Calculated properties

Within PET-MAD-S 1.6+D3(BJ) (machine-learned potential), a 2D form of monoclinic PtSn4S8Se2 (space group Cm) (1L) is found to have a cleavage energy of 0.31 J/m^2.
A 2D form of monoclinic InSiTe3 (space group C2/m) (2-layer-thick film) was studied in r2SCAN+D3(BJ), where its cleavage energy equals 0.28 J/m^2.
Within rVV10, a 2D form of orthorhombic GaSF (space group Pnnm) (4-layer-thick film) is found to have a cleavage energy of 0.46 J/m^2.
Within r2SCAN+rVV10, a sheet of GeI2 (space group P-3m1) (4 layers) is found to have a cleavage energy of 0.21 J/m^2.
A sheet of Bi2OS2 (space group C2/m) (2 layers) was studied in r2SCAN+D3(BJ), where its cleavage energy equals 0.49 J/m^2.
Within HSE06+D3, a 2D form of trigonal YSiTe3 (space group P-31m) (2-layer-thick film) is found to have a cleavage energy of 0.19 J/m^2.
Within LDA, a 2D form of rhombohedral CaS2C2O6F6 (space group R-3) (1L) is found to have a cleavage energy of 0.24 J/m^2.
Within r2SCAN+D3(BJ), a 2D form of rhombohedral HfTe2 (hafnium ditelluride) (space group R-3m) (2-layer-thick film) is found to have a cleavage energy of 0.32 J/m^2.
A sheet of Bi2Sb2S3Se3 (space group Pmc21) (1 layer) was studied in r2SCAN+D3(BJ)+SOC, where its cleavage energy equals 0.51 J/m^2.
Within MACE-MPA-0+D3(BJ) (machine-learned potential), a sheet of Mg2SeI2 (space group R-3m) (2 layers) is found to have a cleavage energy of 0.24 J/m^2.
A sheet of gray As (space group R-3m) (2 layers) was studied in LDA (remark: doubtful), where its cleavage energy equals 0.63 J/m^2.
Within r2SCAN+rVV10+SOC, a sheet of WReSSe3 (space group Pmn21) (2 layers) (remark: doubtful: the cells may differ in a second way, such as a distortion that only some of them made, so their differences needn't come from the stated change) is found to have a cleavage energy of 0.42 J/m^2.